crystal & space group & system & functional & remark & result \\
\hline
MnPtF6(10-10) slab & R-3 & film thickness 6.0 Å & hybrid DFT (HSE06) & not the ground state & net magnetic moment μ 0.5 μ_B/atom \\
Sc4CoNi3 & P4/mmm & (110) surface, 8.8 Å film & DFT (PBEsol) & - & net magnetic moment μ 0.0 μ_B/atom \\
In7GaAs5Sb3 & R3m & - & hybrid DFT (HSE06) & - & calculated energy gap between occupied and unoccupied states 0.060 eV \\
Fe2NiTe2 & Ibam & - & r²SCAN+rVV10 & - & formation energy per atom -0.1 eV per atom \\
InGaWO6(100) slab & P-42_1m & film thickness 7.0 Å & DFT (PBEsol) & - & surface energy γ 0.9 J/m² \\
HfGeO4 & I4_1/amd & - & MACE-MPA-0 (machine-learned potential) & - & arithmetic mean of the Voigt and Reuss shear moduli 76.84 GPa; isotropic Young's modulus in the Voigt–Reuss–Hill (VRH) scheme 204.2 GPa; elastic constant C11 337.7 GPa; elastic constant C12 81.29 GPa; elastic constant C13 137.8 GPa; elastic constant C33 429.7 GPa \\
KCuO2(100) slab & Cmcm & film thickness 8.9 Å & r²SCAN+D3(BJ)-ATM & - & E_vac − E_VBM 3.7 eV \\
La5AgSn2 & I4/mmm & - & DFT-LDA & - & density of states within about 0.4 eV of the Fermi energy 1.024 states/eV per atom \\